## Cu (space group Fm-3m), cleavage along a (111) plane doped with Cd at Cu sites, 4.52 Cd atoms/nm² (1 per 4 primitive surface cells), charge-neutral supercell, cleaved between atomic layers 2.06 Å apart
r2SCAN meta-GGA results
remark: not checked against measurements
relaxed work of separation (both faces together): 2.35 J/m²

## Co (space group P63/mmc), cleavage along a (0001) plane doped with Be at Co sites, 4.78 Be atoms/nm² (1 per 4 primitive surface cells), charge-neutral supercell, cleaved between atomic layers 1.98 Å apart
RPBE on rescaled PBEsol geometries results
remark: not checked against measurements
relaxed work of separation (both faces together): 3.74 J/m²